[HSE06] wurtzite zinc(II) oxide, S(O)–Na(Zn), charge 0, spin 1/2, about C3v symmetry, nucleus: Zn with 4 O at 1.96 to 1.98 Å, 4.58 Å from the atom with the most spin, mean of 6 alike (remark: this charge is never the stable one; the isotropic part lacks core polarization): principal ⁶⁷Zn hyperfine value (smallest in size) = -1.74 MHz, principal ⁶⁷Zn hyperfine value (middle in size) = -2.39 MHz, principal ⁶⁷Zn hyperfine value (largest in size) = -2.68 MHz
[PBEsol at r2SCAN's lattice] hexagonal La2O3 in P-3m1, Si on La's site next to Y on La's site, charge +1, C1 but nearly Cs symmetry, local vibrational mode: the highest of 4, mainly a stretch of O-Si (remark: its lab check passed, but had no case like this): harmonic wavenumber = 849 cm-1
[PBEsol on r2SCAN geometries] RuSi (ruthenium monosilicide) in Pm-3m, gold impurity atoms dissolved, rich limits set by the pure elements or spontaneous vacancies, ignoring other compounds (remark: not checked against measurements; this route is in doubt): equilibrium activation energy of diffusion as an interstitial, from its most stable site (Ru-rich) = 7.67 eV, equilibrium activation energy of diffusion as an interstitial, from its most stable site (Si-rich) = 7.50 eV
[PBEsol on rescaled r2SCAN geometries] Os2Al3 in I4/mmm, free-standing 1.27 nm thick (101) film, 21 atomic layers, both faces Al-terminated and cut 0.59 Å above the next Al layer, 300 K, current along [010] (remark: not checked against measurements; functionals differ widely on its moments): ballistic conductance per width = 9.58 G₀/nm, ballistic conductance per cross-sectional area = 0.583 ×10¹⁵ S/m², ratio to the bulk's ballistic conductance per area = 1.05, ratio to the bulk's conductivity (at the same constant relaxation time) = 0.717, share of the ballistic conductance in the majority spin channel = 47 %
[HISS] H interstitial in amorphous In-W-Zn-O (In:W:Zn = 3:1:2), 155-atom sample no. 4 (remark: a learned potential made the glass; the activation energy is too high, to judge by measurements on In-Ga-Zn oxides): long-range migration barrier from the deepest site (charge +1) = 1.63 eV
[r2SCAN] RhSi (rhodium silicide) in P213, B20 structure, in tension along [110], other stresses relaxed: true tensile stress (at 11.1% tensile strain) = 18.0 GPa, true tensile stress (at 11.5% tensile strain) = 18.0 GPa, true tensile stress (at 12.5% tensile strain) = 18.4 GPa, true tensile stress (at 12.8% tensile strain) = 17.9 GPa, true tensile stress (at 13.1% tensile strain) = 17.5 GPa, true tensile stress (at 13.8% tensile strain) = 16.0 GPa
[PBEsol] monoclinic HfO2, space group P21/c, with Sr on 6.25% and Mo on 6.25% of cation sites, stress-free, one quasi-random Hf28Sr2Mo2O64 cell (remark: not checked against measurements): mean optical permittivity = 5.23
[LAK with a full core hole on r2SCAN geometries] amorphous GaZnO_x (Ga/Zn = 5/1), O atom (neighbours Ga at 1.83 Å (which has 4 O), Ga at 1.84 Å (4 O), Zn at 2.02 Å (5 O)), defect-free, quenched sample 7, 1 eV broadening, energy scale calibrated to ZnO's measured peak (remark: such values missed their lab check; a learned potential made the glass): onset of the O K-edge absorption (where the cross-section reaches 0.25 Mb) = 532.67 eV, centroid of the O K-edge absorption (over 528 to 548 eV) = 538.78 eV, peak energy of the O K-edge absorption (1st of 3 peaks) = 534.8 eV, peak energy of the O K-edge absorption (2nd of 3 peaks) = 542.1 eV, peak energy of the O K-edge absorption (3rd of 3 peaks) = 545.2 eV
[HSE06 on r2SCAN geometries] amorphous InGaO_x (In/Ga = 1/2), O atom (bonded to 1 In and 2 Ga; 3.26 Å from the defect) at an O vacancy (charge 0; the missing O was bonded to 2 In and 1 Ga; nearest metals Ga at 1.6 Å, In at 1.7 Å, In at 2.7 Å, In at 2.9 Å and Ga at 3.4 Å) (remark: such values missed their lab check; a learned potential made the glass): quadrupole coupling C_Q of ¹⁷O = 6.32 MHz
[r2SCAN+rVV10] short-circuited Mo(110)/Pca2_1-Hf0.5Zr0.5O2(001)/Mo(110) heterostructure, 8 cation planes thick, ordered alloy, bcc Mo strained to fit the film, abrupt single-domain model, polarization counted from cubic fluorite, with Hf in place of all the outermost cations at its top interface, polarized toward the top interface (remark: not checked against measurements): out-of-plane electric field in the film (negative if it opposes the polarization) = -0.3 MV/cm
[HSE06] bixbyite In2O3 in Ia-3, Ni on In's site, S6-symmetric In site, charge -1, 2 unpaired electrons: distance from Ni to O (the 6 nearest O) = 2.14 Å, stretching force constant between Ni and O (the 6 nearest O) = 0.8 eV/Å²
[HISS] extra N atom at an interstitial site near the amorphous Al2O3/amorphous InGa3Zn2O8 interface, 0.7 Å into the amorphous InGa3Zn2O8 from interface 2, bonded to 1 In + 2 O at charge +3, bonded to 1 Ga + 1 O + 2 Zn at charge -1 (remark: one site in one model; the glass itself may hold the carrier; includes a wider rearrangement of the stack; the same calculation in HSE06 missed its lab check): transition level above valence band of amorphous InGa3Zn2O8 (+1/0) = 2.94 eV
[DD-r2SCAN] β-gallium(III) oxide in C2/m, H(i)–Fe(Ga), on the Ga site with 6 O neighbours at a mean 2.00 Å, net spin 4 μB at charge +2 and 5 μB at charge +1 (remark: the pair isn't bound at some charges; such barriers missed their lab check, and real ones can be far lower): classical capture barrier from the configuration-coordinate curves (electron capture at charge +2) = 2.30 eV
[HSE06] C_i near the interface of nitrided SiO2 with polar-face 4H-SiC, 0.6 Å into the amorphous SiO2 from interface 2, the C face, (000-1), of 4H-SiC against nitrided SiO2, bonded to 1 C + 1 O at charge +2, bonded to 1 C + 1 O + 1 Si at charge -2, Fermi level at the VBM of 4H-SiC, against graphite (remark: one site in one model; not checked against measurements): formation energy (charge +2) = 1.64 eV
[r2SCAN on HSE06 geometries] alpha-aluminum oxide, F(O)–Cl(O), charge +1, spin 1/2, about C1 symmetry, nucleus: O with 4 Al at 1.83 to 2.04 Å, 2.04 Å from the atom with the most spin (remark: this charge is never the stable one; in a test radical the isotropic part was over 25% off the all-electron value): isotropic ¹⁷O hyperfine coupling a = -134 MHz, axial ¹⁷O hyperfine coupling b (A∥ = a + 2b) = -10.7 MHz
[r2SCAN+rVV10 on rev-vdW-DF2 geometries] Si(111), with one OH on each top Si atom, ordered monolayer of the aminosilane C16H37NSi (O-H* + R-SiMe2(NMe2) → O-SiMe2R* + HNMe2, R = dodecyl), 3.13 molecules per nm², 2 per cell (remark: not checked against measurements; includes a rearrangement of the surface): reaction energy per molecule (from the uncoated surface and the gas, negative if favourable) = -1.32 eV
[harmonic transition-state theory on RPBE//rev-vdW-DF2] the reaction SiH(CH3)3* → SiH(CH3)2* + CH3* on Ru(0001) precovered with 2.5 acac per nm², 1.59 nm² cell, acac: acetylacetonate (remark: the saddle has no imaginary mode on a rigid slab; DFT didn't follow the whole path; an earlier saddle may be higher; may be too fast, as any rise to the separated fragments isn't counted): log10 of the forward rate constant in s⁻¹ (200 °C) = -10.1, log10 of the forward rate constant in s⁻¹ (300 °C) = -6.7, log10 of the forward rate constant in s⁻¹ (400 °C) = -4.3
[r2SCAN+rVV10] amorphous SiO2 with a surface OH density of 4.1 nm⁻², etch step (*O)3SiF + Cl2(g) → (*O)2SiClF + *OCl (Cl2 breaking the Si-O back bond), at the Si that starts bonded to F at 1.59, O at 1.60, O at 1.63 and O at 1.63 Å, whose 1.63 Å bond breaks, 1.45 nm² cell (remark: one patch of a glass that a learned potential made; one site of one small amorphous model; the reference surface relaxed to a lower form; the surface is metastable, as it has a lower form): length of the new Si-Cl bond in the product = 2.02 Å, length of the new O-Cl bond in the product = 1.69 Å
[HSE06 ΔSCF on r2SCAN geometries] amorphous GaZnO_x (Ga/Zn = 1/1), Zn atom (neighbours O at 1.89, 1.94, 1.97 and 2.09 Å; nearest metal Zn at 2.90 Å; 3.49 Å from the defect) at an O vacancy (charge +2; the missing O was bonded to 1 Ga and 3 Zn; nearest metals Ga at 2.1 Å, Zn at 2.7 Å, Zn at 2.8 Å, Zn at 2.9 Å and Ga at 3.2 Å) (remark: not checked against measurements; a learned potential made the glass; includes a lasting rearrangement of the glass; without the cell's charged background, about 0.2 eV higher per unit of positive charge): core-level Zn 2p binding-energy shift (relative to its element's mean in the defect-free film) = -0.28 eV
[PW6B95-D3(BJ)//ωB97X-D3(BJ)] Zn(C2H5)(OH) + H2O → Zn(OH)2 + C2H6 (gas-phase protonolysis) (remark: the same calculation in ωB97M-V missed its lab check on activation energies): activation enthalpy at 298 K (from separated reactants, singlet path) = 85.6 kJ/mol
[HSE06 on r2SCAN geometries] amorphous mixed oxide of indium, gallium and zinc in the atomic proportions 1:3:2, O atom (bonded to 2 Ga and 1 Zn; 3.24 Å from the defect) at interstitial H (charge -1; as H on metal; nearest metals Zn at 1.7 Å, Zn at 1.7 Å, Ga at 2.6 Å, Ga at 3.0 Å and Zn at 3.6 Å) (remark: such values missed their lab check; a learned potential made the glass; usually not the lowest form at this charge): quadrupole coupling C_Q of ¹⁷O = 6.36 MHz
[RPBE on r2SCAN geometries] TaN (tantalum mononitride) in P-62m, W diffusion by exchange with a vacancy, on Ta's site, paired with a vacancy of Ta (remark: not checked against measurements; may not be converged with the cell's size): solute-vacancy binding energy (positive if they attract) = 0.40 eV
[r2SCAN-D4//ωB97X-D3(BJ)] the gas-phase dissociative electron attachment e⁻ + TiCl3(hmds) → TiCl3⁻ + hmds, hmds: bis(trimethylsilyl)amido (remark: not checked against measurements): thermochemical threshold energy at 0 K = 1.94 eV
[optB88-vdW//rev-vdW-DF2] surface step NH3* + F* → NH2* + HF* on the Al-terminated (110) surface of D0_23 ZrAl3 (remark: the same calculation in rev-vdW-DF2 missed its lab check; a lower minimum lies just before the saddle): activation barrier from the separately adsorbed reactants = 1.63 eV